Task: estimate the r²SCAN result for the C_O-Ti_Hf complex in baddeleyite-type HfO2 (defect charge +4, O site with CN = 3, C1 point symmetry).
Answer: mean distance from C to 2 O neighbours (for the defect's C) 1.314 Å and net spin moment 0 μB

Task: estimate the LAK on r²SCAN geometries result for an In atom (bonded to 5 O; 2.06 Å from the defect) at an O vacancy (charge +2; the missing O was bonded to 1 In, 1 Ga and 1 Zn; nearest metals In at 2.1 Å, Ga at 2.3 Å, Zn at 2.4 Å, In at 3.0 Å and In at 3.4 Å) in amorphous form of InGaZnO4 (remark: such values missed their lab check, which had only other elements; a learned potential made the glass).
Answer: quadrupole coupling C_Q of ¹¹⁵In -75 MHz

Task: estimate the r²SCAN+rVV10//rev-vdW-DF2 result for CH3 adsorbed on Al-terminated RuAl(100) precovered with 7.4 CH3 per nm² (1.07 nm² cell) (remark: the same calculation in rev-vdW-DF2 missed its lab check on clean surfaces; the layer rearranges into a higher form than its reference, and a lower one may exist).
Answer: adsorption energy (negative if bound) -1.33 eV and change in adsorption energy from the clean surface (positive if weaker) 0.79 eV

Q: What does r²SCAN give for an In atom (bonded to 5 O at 2.09 to 2.23 Å) in non-crystalline In-Ga oxide of metal composition In:Ga = 1:1 (non-defective cell, melt-quench realization 3) (remark: such values missed their lab check, which had only other elements; a learned potential made the glass)?
A: The quadrupole coupling C_Q of ¹¹⁵In is 206 MHz and the field-gradient asymmetry η is 0.60.

Q: What does PBE0-D3(BJ)//ωB97X-D3(BJ) give for the gas-phase ion-pair formation e⁻ + MoMe2 → MoMe⁺ + CH3⁻ + e⁻ (remark: not checked against measurements)?
A: The thermochemical threshold energy at 0 K is 9.71 eV.

Task: estimate the ωB97M-V/C-PCM//B3LYP-D4 result for the Si-N cleavage reaction in silicon nitride wet etching by aqueous NH2O⁻ (model cluster SiF3-N(SiH3)2) (3 added explicit waters, c(etchant) = 1 mol/L, along the associative path) (remark: this method missed its lab check; no saddle was found, so a constrained structure stands in for it; in ωB97M-V/SMD it lies below a neighboring minimum, so is no barrier from that side).
Answer: Gibbs energy of the first transition state relative to the separated reactants (Si-N forms, 25 °C) 33.9 kJ/mol

Task: estimate the HISS result for a Cu_Si center in α-quartz SiO2 (total magnetic moment 3 μB for q = 0 and 2 μB for q = -1) (remark: such values missed their lab check).
Answer: vertical emission energy if radiative (electron capture at charge 0) 5.68 eV, vertical photoionization energy (electron release from charge -1) 7.68 eV, vertical emission energy if radiative (hole capture at charge -1) 1.29 eV and vertical photoionization energy (hole release from charge 0) 3.30 eV

Q: What does r²SCAN+rVV10 give for a parallel bilayer of boron phosphide on WS2 in AbA Ca stacking (anion positions in capital letters, lowest plane first, strained to remove the lattice mismatch) (remark: not checked against measurements)?
A: The valence band maximum relative to the vacuum above (at K) is -5.304 eV, the share of the valence band maximum on layer 1 from the bottom is 7 %, the share of the valence band maximum on layer 2 from the bottom is 93 %, the conduction band minimum relative to the vacuum above (at K) is -4.196 eV, the share of the conduction band minimum on layer 1 from the bottom is 4 % and the share of the conduction band minimum on layer 2 from the bottom is 96 %.

Task: estimate the rev-vdW-DF2 result for the reaction CH3NH* → CH3N* + H* on Ru(10-15) (remark: not checked against measurements).
Answer: reaction energy (each species adsorbed separately) -0.25 eV

Task: estimate the r²SCAN result for the N_C-N_i complex in 4H-SiC (4H polytype, charge 0, Cs symmetry, atom: one of the defect's two N, with 1 N and 2 Si as neighbours).
Answer: single-atom (Einstein) wavenumber (stiffest axis, with all other atoms held) 935 cm-1, single-atom (Einstein) wavenumber (middle axis, with all other atoms held) 916 cm-1 and single-atom (Einstein) wavenumber (softest axis, with all other atoms held) 292 cm-1

Q: What does PBEsol on rescaled r²SCAN geometries (VASP) give for Ag-site Pd at the (111) ISF in Ag (space group Fm-3m) (remark: not checked against measurements)?
A: The segregation energy (on the site nearest the fault plane, negative if bound) is 0.029 eV and the segregation energy (on the lowest site near the fault, negative if bound) is 0.000 eV.

Task: estimate the DD-RSH-CAM result for an As_O center in polar orthorhombic ZrO2 (substitutional site 4a, first coordination shell 3 × Zr and 1 × O, average site-to-neighbour distance 2.23 Å).
Answer: distance from the As atom to its nearest neighbour, Zr (charge -1) 2.43 Å and displacement of the As atom from the lattice site (charge -1) 0.67 Å